{"compound": "WS2", "system": "W PKA, 2H stacking, CN = 6 (S), N = 150 atoms, T = 0 K, lattice from r2SCAN+rVV10, recoil tilted ~3° from [0001], 48° from the vector to a bonded atom, impact parameter b = 0.2 Å for the S 4.7 Å downrange, E_PKA = 15.7 eV, single run", "method": "r²SCAN molecular dynamics", "kinetic energy of the primary knock-on atom at 93.67 fs [eV]": 1.22, "kinetic energy of the primary knock-on atom at 141.45 fs [eV]": 0.43, "kinetic energy of the primary knock-on atom at 209.66 fs [eV]": 0.20, "kinetic energy of the primary knock-on atom at 314.23 fs [eV]": 0.11, "kinetic energy of the primary knock-on atom at 473.35 fs [eV]": 0.08}
{"compound": "InGaAs2", "system": "recoiling As atom, CuAu-ordered zinc blende structure, bonded to 2 Ga and 2 In, 144-atom cell at 0 K, kicked along [1 -0.15 -0.7], 42° from pointing at a bonded neighbour, on a line that passes 1.1 Å from the As atom 4.2 Å ahead, one trajectory after a recoil of 15.7 eV", "method": "r²SCAN molecular dynamics", "kinetic energy of the primary knock-on atom at 61.71 fs [eV]": 4.60, "kinetic energy of the primary knock-on atom at 89.68 fs [eV]": 2.14, "kinetic energy of the primary knock-on atom at 133.34 fs [eV]": 0.53, "kinetic energy of the primary knock-on atom at 200.84 fs [eV]": 0.69, "kinetic energy of the primary knock-on atom at 304.04 fs [eV]": 0.38, "kinetic energy of the primary knock-on atom at 451.29 fs [eV]": 0.19}
{"compound": "cubic AlAs", "space_group": "#216", "system": "Al PKA, one 9.95 eV recoil event along [0.34 0.92 -1] in a 144-atom cell at 0 K, 4-fold coordinated by As, launched 49° from the vector to a bonded neighbour, initial line of flight passing 1.0 Å from the Al atom 3.9 Å ahead", "method": "r²SCAN molecular dynamics", "kinetic energy of the primary knock-on atom at 407.08 fs [eV]": 0.15, "kinetic energy of the primary knock-on atom at 606.74 fs [eV]": 0.07}
{"compound": "MoS2", "system": "recoiling S atom, 2H polytype, bonded to 3 Mo, 150-atom cell at 0 K, at r2SCAN+rVV10's lattice, kicked along [-1 0.24 0.76 0.03], 38° from pointing at a bonded neighbour, on a line that passes 0.9 Å from the S atom 3.0 Å ahead, one trajectory after a recoil of 18.8 eV", "method": "r²SCAN molecular dynamics", "kinetic energy of the primary knock-on atom at 442.89 fs [eV]": 0.07}
{"compound": "cubic AlSb", "space_group": "#216", "system": "Sb PKA, primary knock-on atom with 4 bonds to Al, given 14.3 eV of kinetic energy along [0.17 -1 0.01], 48° from head-on with a bonded neighbor, aimed 1.8 Å wide of the Al atom 4.8 Å ahead, one 144-atom simulation at 0 K", "method": "r²SCAN molecular dynamics", "kinetic energy of the primary knock-on atom at 75.89 fs [eV]": 4.94, "kinetic energy of the primary knock-on atom at 117.34 fs [eV]": 1.42, "kinetic energy of the primary knock-on atom at 170.91 fs [eV]": 0.41, "kinetic energy of the primary knock-on atom at 258.56 fs [eV]": 0.13, "kinetic energy of the primary knock-on atom at 385.18 fs [eV]": 0.20, "kinetic energy of the primary knock-on atom at 574.35 fs [eV]": 0.04}
{"compound": "cubic GaP", "space_group": "#216", "system": "Ga PKA, one 13.1 eV recoil event along [-1 1 0.2] in a 144-atom cell at 0 K, 4-fold coordinated by P, launched 43° from the vector to a bonded neighbour, initial line of flight passing 0.5 Å from the Ga atom 3.8 Å ahead", "method": "r²SCAN molecular dynamics", "kinetic energy of the primary knock-on atom at 59.57 fs [eV]": 2.45, "kinetic energy of the primary knock-on atom at 88.94 fs [eV]": 1.15, "kinetic energy of the primary knock-on atom at 130.65 fs [eV]": 0.38, "kinetic energy of the primary knock-on atom at 196.67 fs [eV]": 0.08, "kinetic energy of the primary knock-on atom at 290.58 fs [eV]": 0.13, "kinetic energy of the primary knock-on atom at 436.68 fs [eV]": 0.13}
{"compound": "cubic GaSb", "space_group": "#216", "system": "Sb PKA, E_PKA = 15.7 eV, one run, T = 0 K, 144 atoms, CN = 4 (Ga), initial velocity ≈3° off [110] and 33° off the PKA→bonded neighbor vector, impact parameter b = 0.2 Å to Sb 4.3 Å ahead", "method": "r²SCAN molecular dynamics", "kinetic energy of the primary knock-on atom at 864.79 fs [eV]": 0.26, "kinetic energy of the primary knock-on atom at 1292.29 fs [eV]": 0.09}
{"compound": "BN", "space_group": "F-43m", "system": "recoiling N atom, bonded to 4 B, 184-atom cell at 0 K, kicked along [1 0.08 0.09], 55° from pointing at a bonded neighbour, on a line that passes 0.5 Å from the N atom 3.6 Å ahead, one trajectory after a recoil of 29.7 eV", "method": "r²SCAN molecular dynamics", "kinetic energy of the primary knock-on atom at 25.77 fs [eV]": 0.36, "kinetic energy of the primary knock-on atom at 39.66 fs [eV]": 0.68, "kinetic energy of the primary knock-on atom at 57.88 fs [eV]": 0.41, "kinetic energy of the primary knock-on atom at 88.25 fs [eV]": 0.42, "kinetic energy of the primary knock-on atom at 129.63 fs [eV]": 0.08}
{"compound": "InGaZnO4", "system": "O PKA, layered, Ga/Zn-ordered, axes b < a < c, PKA bonded to 2 Ga and 2 Zn, 182-atom supercell, 0 K, recoil along [-0.03 -1 -0.16], 44° from the closest bond direction, impact parameter 0.7 Å to the Ga atom 3.9 Å ahead, single trajectory, recoil energy 17.2 eV", "method": "r²SCAN molecular dynamics", "remark": "may be off, as a trajectory didn't conserve energy well", "kinetic energy of the primary knock-on atom at 313.71 fs [eV]": 0.02, "kinetic energy of the primary knock-on atom at 467.46 fs [eV]": 0.06}